r2SCAN+rVV10 gives one Si atom on free-standing graphene with a six-carbon vacancy (one hexagon) functionalized with 6 F atoms, one per rim carbon (remark: a trap on the path costs more to leave; leaving the opening costs more) a zero-point correction to the barrier to pass through the sheet from where it lands of 0.00 eV.